Simulation summary

formula; symmetry; system; method; remark; work function [eV]
(010) intermetallic Hf5Ga surface; Cmmm, #65; 6.5 Å film; r2SCAN+SOC; -; 4.03
(001) intermetallic CaMg2Ir surface; Cmcm, #63; 12.0 Å film; DFT (PBEsol); -; 3.37
(100) intermetallic Au4Al surface; I4/m, #87; 10.8 Å film; DFT (r2SCAN); -; 4.91
Rh2Ga2Ge (rhodium gallium germanide); P-3m1, #164; (10-10) face, 14.3 Å film; AM05; -; 4.30
TaIrCo; P63/mmc; (10-10) surface, 7.3 Å film; N12; -; 3.46
Hf2NbWC4 (hafnium niobium tungsten carbide); C2/m, #12; (010) face, 4.7 Å film; DFT (r2SCAN); -; 3.81
(001) Hf2Zr3C2N3 surface; I4/mmm, #139; 11.4 Å film; hybrid DFT (HSE06); -; 1.83
(100) intermetallic Y3Pd surface; Pnma, #62; 3.5 Å film; DFT (r2SCAN); -; 2.64
(010) intermetallic Ag5Al surface; Cmmm, #65; 12.1 Å film; DFT (LDA); -; 4.64
BaPt2CuGa4; R-3m; (10-10) surface, 4.9 Å film; DFT (r2SCAN); -; 3.83
(001) Pd3AsSe surface; C2/m, #12; 6.4 Å film; HSE03; -; 4.95
(110) intermetallic Ba5AgZn4 surface; P4/mmm, #123; 8.5 Å film; DFT (r2SCAN); -; 2.46
(100) CrB-type ScSi surface; -; 4.0 Å film; DFT (r2SCAN); -; 4.09
intermetallic CaYPt2; -; (110)-oriented film, about 10 Å thick (on the ordered crystal's own axes), with Cd for the outermost Ca; DFT (r2SCAN); -; 3.67
BaScSn; P4/nmm; (100) surface, 7.4 Å film; DFT (r2SCAN); -; 3.01
NbTe3 (niobium telluride); -; Zr(Nb) in a sheet, 1 in 8; MS-B86bl; -; 4.78
(100) intermetallic Ag5Cu3 surface; C2/m, #12; 9.0 Å film; DFT (PBEsol); -; 4.37
(110) Hf2CN surface; P4/nmm, #129; 6.8 Å film; mBEEF; -; 2.90
Ba3Ga2Ge2 (barium gallium germanide); Immm, #71; (010) face, 5.0 Å film; WC; -; 0.30
ZrIrP; Pnma; (100) surface, 6.5 Å film; optB88-vdW; -; 4.28
(11-20) Ti4C2SbP surface; P-6m2, #187; 7.9 Å film; MVS; -; 4.11
BaSnCuSe3 (barium tin copper selenide); P2_1/m, #11; (001) face, 8.6 Å film; v2-sregTM; -; 4.83
LiTl; Pm-3m; (110) surface, 21.7 Å film; mBEEF; -; 3.67
SrCuGe (strontium copper germanide); P6_3/mmc, #194; (11-20) face, 6.2 Å film; DFT (PBEsol); -; 3.29
(100) intermetallic V8Cr surface; I4/mmm, #139; 13.3 Å film; hybrid DFT (HSE06); -; 3.68
CaPtAs (calcium platinum arsenide); P-6m2, #187; (11-20) face, 4.2 Å film; hybrid DFT (HSE06); -; 3.99
CaRhP (calcium rhodium phosphide); I4_1md, #109; (100) face, 8.2 Å film; hybrid DFT (HSE06); -; 3.23
(0001) intermetallic Ni2Sn3 surface; P6_3/mmc, #194; 6.2 Å film; DFT (PBEsol); -; 3.86
CaMgSb (calcium magnesium antimonide); I4/mmm, #139; (100) face, 8.8 Å film; r2SCAN+SOC; -; 3.63
Nb2RuSi2 (niobium ruthenium silicide); P4/mbm, #127; (100) face, 12.1 Å film; rev-vdW-DF2; -; 4.50
CoNi2B; Cmcm; (110) surface, 12.9 Å film; DFT (r2SCAN); doubtful; 4.71
(100) intermetallic TaNb2Mo5 surface; I4/mmm, #139; 11.2 Å film; DFT (r2SCAN); -; 4.51